When La2Ag2O5 (C2/m) (-1.5% biaxial strain in the (100) plane) is calculated with HSE06, the V/N is 15.0 Å^3/atom.
We ran GGA-PBEsol on SrBaMgPAs (Cmc2$_{1}$) and found that its V/N is 28.7 Å^3/atom.
When Sc$_{4}$InN$_{5}$ (Immm) is calculated with LDA, the V/N is 11.1 Å^3/atom.
When Li$_{6}$YLuAs$_{4}$ (C2/m) ((100) biaxial strain, ε = +2%) is calculated with HSE06, the V/N is 17.7 Å^3/atom.